At the r2SCAN+rVV10 level, Ti(NMe2)4 adsorbed on amorphous InGaZnO4 with 6.9 OH per nm² (molecular adsorption, coverage 0.86 nm⁻²) (remark: one small patch, and a learned potential made the glass; the surface is metastable, as it has a lower form) shows an adsorbate net charge from Bader analysis of 0.15 e and a vacuum-level change caused by the adsorbate of -0.48 eV.

According to vdW-DF2, MeSH adsorbed on Ru(0001), with a full layer of H in fcc hollows (molecular adsorption, coverage 0.99 nm⁻²) (remark: not checked against measurements) has an E_ads (negative for stable adsorption) of -0.29 eV.

According to HSE06 (partly with r2SCAN force constants) + T-matrix and Boltzmann transport, As_N in gallium nitride (uncharged defects at 1E20/cm3, mean over crystal directions) (remark: the same calculation in r2SCAN missed its lab check) has a phonon thermal conductivity degradation (T = 300 K) of 47 % and an increase in inverse thermal conductivity at 300 K of 3.7 m K/kW.

According to optB88-vdW//r2SCAN+rVV10, the reaction [C4H10O3Si]H* + Hf(NMe2)4 → [C4H10O3Si]Hf(NMe2)3* + HNMe2 (Hf(NMe2)4 = tetrakis(dimethylamido)hafnium) at a full inhibitor layer of butyltrihydroxysilane (bound by Si(nBu)(OH)3 + NH2* → SiC4H11O3* + NH3; 3.4 per nm²) on amorphous Si₃N₄ with 4.3×10¹⁴ cm⁻² NH₂ and 4.3×10¹⁴ cm⁻² NH (1.16 nm² supercell) (remark: not checked against measurements; its edge-sharing tetrahedra may be unusually reactive; one patch of a glass that a learned potential made; the slab has a lower form) has an ETS relative to the separated reactants of -0.43 eV, an Ea from the adsorbed state of 0.65 eV, an E(adsorbed products) − E(separated reactants) of -1.36 eV and an E(separated products) − E(separated reactants) of -1.13 eV.

At the harmonic transition-state theory on r2SCAN+rVV10//rev-vdW-DF2 level, the reaction Al(CH3)3* → Al(CH3)2* + CH3* on Al/Ni-terminated NiAl(110) precovered with 4.3 CO per nm² (0.94 nm² cell) (remark: the same calculation in rev-vdW-DF2 missed its lab check on clean surfaces' barriers; may be too fast, as any rise to the separated fragments isn't counted) shows a base-10 logarithm of the forward reaction rate constant in s⁻¹ at 200 °C of 11.5, a base-10 logarithm of the forward reaction rate constant in s⁻¹ at 300 °C of 11.8, a base-10 logarithm of the forward reaction rate constant in s⁻¹ at 400 °C of 11.9 and a common logarithm of the reaction probability per surface collision from the gas phase at 300 °C, layer blocking not included of 0.0.

At the ωB97M-V//ωB97X-D3(BJ) level, gaseous WI6 (name: tungsten hexaiodide) shows an iodine 5p content of the orbital vacated by vertical electron removal of 100 % and a root-mean-square radius of the orbital emptied on vertical ionisation of 2.6 angstrom.

At the DD-PBE0 on HSE06 geometries level, the Hᵢ-Hᵢ complex in alpha-aluminum oxide (#167) (charge -1, spin 1/2, about C1 symmetry, nucleus: H with 2 Al at 1.65 Å, part of the defect, 5.11 Å from the atom with the most spin) (remark: this charge is never the stable one) shows a ¹H Fermi contact coupling of 0.09 MHz, a ¹H anisotropic hyperfine constant b (A∥ = a + 2b) of 0.57 MHz and a spin density integrated over the atom's Voronoi cell of 0.000 electrons.

According to r2SCAN ΔSCF on r2SCAN+rVV10 geometries, a C atom (bonded to H and 2 C, and to Ir of the surface; C-C 1.42 to 1.49 Å, C-surface Ir 2.23 Å) of intact adsorbed pyrrole on Ir(111)-(2×2) with 0.25 ML of O in fcc sites (coverage 0.98 × 10¹⁴ cm⁻²) (remark: its lab check passed, but had no case like this; a bond of the surface opens) has a C 1s BE (vs. EF, one-point calibration to experiment) of 284.21 eV.

According to HISS, Se_Ge in germanium (μ_tot(q = +1) = 1 μB, μ_tot(q = 0) = 0 μB) (remark: such values missed their lab check) has a vertical emission energy for radiative electron capture at charge state +1 of 0.23 eV, a vertical absorption energy for exciting an electron from the defect at charge 0 to the conduction band of 0.26 eV, a vertical optical emission energy, defect to valence band, charge 0 before capture of 0.81 eV and an E_abs for hole photoemission to the valence band from q = +1 (vertical) of 0.84 eV.

At the transition-state theory on optB88-vdW//r2SCAN+rVV10 level, the reaction MoO2Cl2 → MoO2Cl2* (between the inhibitors) at a full inhibitor layer of benzotriazole (bound by benzotriazole → C6H4N3* + ½ H2; 5.0 per nm²), less one molecule per cell, on bare TiN(100) slab (10 Pa gas pressure, 1.78 nm² cell) (remark: not checked against measurements; from a constrained structure, not a true saddle; its electronic state is in doubt; the top may be a constrained point on the way into the layer; with estimated vibrations) shows a log10(r_net / s⁻¹) per site at 250 °C, competing reactions neglected of -8.1, a log10(r_net / s⁻¹) per site at 400 °C, competing reactions neglected of -6.7 and a log10(r_net / s⁻¹) per site at 550 °C, competing reactions neglected of -5.7.

At the DD-r2SCAN level, Hf_Al in aluminum nitride (most favourable atomic arrangement for each defect charge) (remark: not checked against measurements) shows an algebraically smallest eigenvalue of Pij, the elastic dipole tensor, in the +1 charge state with EF at the valence-band edge (positive if the crystal expands) of 9.5 eV, an intermediate principal value of the force dipole tensor (elastic dipole, positive for dilation of the crystal) in the +1 charge state, EF at the valence band top of 9.5 eV and a maximum eigenvalue of the elastic dipole tensor Pij for q = +1 and EF = E_VBM (positive = expansive) of 13.2 eV.

According to DFT-PBEsol, the polar Pca2₁ phase of Hf₀.₅Zr₀.₅O₂ with 12.5 cat.% Dy and compensating vacancies on 3.12% of O sites (zero stress, single Hf₁₄Zr₁₄Dy₄O₆₂ SQS, single domain, axis 1 ∥ long axis, axis 3 ∥ P (fluorite reference)) (remark: not checked against measurements) has a d31 of 3.0 pm/V, a d32 of -3.5 pm/V, a d15 of 4.6 pm/V and a d24 of 11.4 pm/V.

At the HSE06 on r2SCAN geometries level, a Zn atom (neighbours O at 1.96, 2.02, 2.02 and 2.20 Å; nearest metal Zn at 2.81 Å; 2.32 Å from the defect) at an O vacancy (charge +1; the missing O was bonded to 2 In and 2 Zn; nearest metals In at 1.8 Å, Zn at 2.3 Å, Zn at 2.6 Å, In at 2.6 Å and Zn at 3.3 Å) in amorphous indium zinc oxide with an atomic In:Zn ratio of 2:1 (remark: not checked against measurements; a learned potential made the glass; it may ionize in a larger cell; the isotropic part lacks core polarization; this form is never the stable one in HSE06) shows an A_iso(⁶⁷Zn) of 8.8 MHz, a ⁶⁷Zn hyperfine coupling Axx (smallest-magnitude principal value) of 0.6 MHz, an intermediate-magnitude principal component of the zinc-67 hyperfine interaction of 7.2 MHz and a ⁶⁷Zn hyperfine principal value (largest in magnitude) of 18.5 MHz.

According to HSE06-D3(BJ)//r2SCAN+rVV10, the reaction Si-H* + SiMe3(OEt) → Si-SiMe3* + EtOH (ligand exchange on a hydrogen-ended surface) on Si(100) (2×1) surface with two H per dimer, one on each dimer atom (1.18 nm² surface cell) (remark: not checked against measurements) has a reactant adsorption energy (negative if bound) of -0.51 eV, an E(separated products) − E(separated reactants) of 0.39 eV, an E(adsorbed products) − E(separated reactants), before desorption of 0.06 eV and a desorption energy of the gas-phase product of 0.33 eV.

According to ωB97X-D3(BJ), gaseous NbO(OH)3⁺ (doublet, cation of: trihydroxooxoniobium) has a lowest Hirshfeld spin population among the hydroxide ligands of -0.01 and a highest hydroxo-ligand spin population (Hirshfeld) of 0.04.

At the PBE0-D3(BJ)//ωB97X-D3(BJ) level, the gas-phase ion-pair process e⁻ + GeH(SiH₃) → GeH⁺ + SiH₃⁻ + e⁻ (remark: not checked against measurements) shows a 0 K thermochemical limit for the reaction of 8.93 eV.

According to r2SCAN+rVV10, the reaction Ta-N + HF → Ta-F + H-N of one molecule with one Ta-N bond in amorphous Ta3N5 (at one 2.16 Å bond picked as typical, with the attacked Ta bonded to 7 N, and the leaving N to 4 Ta at angles of 101°, 102° and 138° to the bond, in the product) (remark: a learned potential made the glass; other bonds change too; the molecule falls apart with no barrier; the search may have missed a lower form) has an interatomic distance from the attacked Ta center to the leaving-group N of 3.12 angstrom, a distance between the attacked Ta and the F of the molecule of 2.15 angstrom, a distance d(F–H) between the molecule's F and the H being transferred of 2.01 angstrom and a distance of the transferred hydrogen atom from the leaving nitrogen atom of 1.03 angstrom.

At the ωB97M-V//ωB97X-D3(BJ) level, the gas-phase dissociative ionization e⁻ + FeI2(CO) → FeI2 + CO⁺ + 2 e⁻ (remark: not checked against measurements) shows a 0 K thermochemical limit for the reaction of 14.74 eV.

At the DFT-HSE06 level, C_O in α-quartz silica (#154) (μ_tot(q = -1) = 1 μB, μ_tot(q = -2) = 0 μB) (remark: one vibration describes it poorly; such barriers missed their lab check, and real ones can be far lower) shows a classical electron capture barrier at charge -1 from the configuration coordinate diagram of 0.03 eV, a Marcus electron-capture barrier, q = -1 of 0.00 eV and a Marcus barrier for hole capture in charge state -2 of 1.59 eV.

At the B2GP-PLYP-D3(BJ)//ωB97X-D3(BJ) level, the gas-phase dissociative ionization e⁻ + AsClBr → AsBr⁺ + Cl + 2 e⁻ (remark: not checked against measurements) shows a 0 K thermochemical limit for the reaction of 11.77 eV.

According to PBEsol on r2SCAN+rVV10 geometries, (Sc, F) co-substituted perovskite SrTiO₃ (1 Sc on Ti sites and 1 F on O sites per 4 formula units) (lowest-energy config. found, stress = 0, SG P1, pseudocubic a ≤ b ≤ c) (remark: this method missed its lab check) has a clamped-ion permittivity ε∞,a of 5.52, a b-axis optical permittivity of 5.05 and a high-frequency dielectric constant along c of 5.45.

According to ωB97M-V//ωB97X-D3(BJ), the product complex of the gas-phase protolysis Rh(CH2CHCH2)3 + (CH3)3CNH2 → Rh((CH3)3CNH)(CH2CHCH2)2 + CH3CHCH2 (singlet) (remark: not checked against measurements) has an enthalpy change from the free reactants at 298 K of 51.7 kJ mol⁻¹.

At the r2SCAN+rVV10 level, the reaction O-H* + Ru(EtCp)2 → O-Ru(EtCp)* + EtCpH (Ru(EtCp)2 = bis(ethylcyclopentadienyl)ruthenium) at a full inhibitor layer of butanethiol (bound by BuSH + OH* → C4H9S* + H2O; 3.1 per nm²), less one molecule per cell, on amorphous Ta₂O₅ film surface with an areal OH density of 4.7/nm² (1.27 nm² supercell) (remark: not checked against measurements; one patch of a glass that a learned potential made; the slab has a lower form) shows an E(adsorbed products) − E(separated reactants) of -0.23 eV and an E(separated products) − E(separated reactants) of 1.04 eV.

At the rev-vdW-DF2 level, the formation of SiN(C(CH₃)(NCH(CH₃)₂))(CH(CH₃)₂)* and I* from SiIN(C(CH₃)(NCH(CH₃)₂))(CH(CH₃)₂)* on the NiSi₂(111) surface terminated by Si atoms shows a dTS(Si-I), breaking bond of 2.79 angstrom, an abs(ν_imag) at the TS, rigid slab of 29 1/cm, a net Bader charge of the adsorbate at the transition state of -0.40 e and an E_ZPE(TS) − E_ZPE(IS) of -0.02 eV.

At the RPBE//rev-vdW-DF2 level, Cu(111) with adsorbed CHC(O)CF(O)O (remark: the same calculation in rev-vdW-DF2 missed its lab check) shows a formation energy referenced to gas-phase CH₄, H₂O, HF and H₂ of 8.93 eV.

At the B2GP-PLYP-D3(BJ)//ωB97X-D3(BJ) level, the appearance of H⁺ from gaseous Ir(O)H under electron impact (co-products: IrO + 2 e⁻) (remark: not checked against measurements; a ground state's spin is unsure) shows a 0 K thermochemical limit for the reaction of 16.58 eV.

At the transition-state theory on optB88-vdW//r2SCAN+rVV10 level, the reaction O-[C5H13O2Si]* + Ru(EtCp)2 → O-Ru(EtCp)* + [C5H13O2Si]EtCp* (Ru(EtCp)2 = bis(ethylcyclopentadienyl)ruthenium) at a full inhibitor layer of trimethoxy(propyl)silane (bound by Si(nPr)(OMe)3 + H* → SiC5H13O2* + CH4O; 2.5 per nm²), less one molecule per cell, on amorphous HfO2 with 6.7 OH per nm² (1.19 nm² cell, gas at 10 Pa) (remark: not checked against measurements; from a constrained structure, not a true saddle; one patch of a glass that a learned potential made; with estimated vibrations) shows a decadic logarithm of the rate coefficient in s⁻¹ for reaction out of the adsorbed state at 250 °C of -41.1.

According to HSE06 on r2SCAN+rVV10 geometries, La in place of Zr at the 180° domain wall on (010) in polar orthorhombic (Pca21) ZrO2 (with the tetragonal pattern kept and the polar layers in register, charge -1, defect at (0, 0, 0) of the non-polar parent's cell, one defect per 54 Å² of wall, wall moving with oxygen staying in its cation tetrahedron) (remark: not checked against measurements; the wall slides freely from some places; uncorrected for its images' field, which can attract the wall) has a barrier to the wall stepping through the defect in the more favourable direction of 0.112 eV, an energy barrier for the domain wall to step through the defect in the harder direction of 0.132 eV, an overall DW propagation barrier across the defect site (easier direction) of 0.267 eV and an overall energy barrier for the domain wall to pass the defect, harder direction of 0.357 eV.

According to DFT (LDA), NaCl-type AlN with In substituting 8.33% of the cations (zero pressure, one Al₄₄In₄N₄₈ SQS) (remark: not checked against measurements) has a cell length a of 4.075 angstrom.

According to r2SCAN-D4//ωB97X-D3(BJ), the gas-phase dissociative ionization e⁻ + MoCpCl(CO)2 → MoCpCl(CO) + CO⁺ + 2 e⁻ (remark: not checked against measurements; a ground state's spin is unsure) has a 0 K thermochemical limit for the reaction of 15.56 eV.

At the CCSD(T)//PBE0-D3(BJ) level, the gas-phase reaction SeMe(vinyl) → SeMe + vinyl (remark: not checked against measurements) shows a DH_298 (bond dissociation enthalpy) of 307.7 kJ mol⁻¹.

At the DFT-r2SCAN level, D019 Mg₃Sn (at the r2SCAN equilibrium geometry) shows an average Fermi velocity of 8.96 ×10⁵ m/s.